Simulation summary

Si3N4 [P63/m], cleavage through a sheet of interstitial H in the (10-10) plane, β-Si3N4-type structure, 4.53 H per nm² or 1 per primitive cell of the plane, neutral cell, cut between atomic planes 1.24 Å apart, with Si outermost on both sides by HSE06 on r2SCAN geometries (remark: not checked against measurements; may depend on the slab's thickness) => change in the relaxed work of separation per H atom (its segregation energy from the crystal to the new surface, negative if it embrittles) -3.65 eV, relative change in the relaxed work of separation (from the pure crystal's) -55.0 %, relaxed work of separation (both faces together) 2.17 J/m²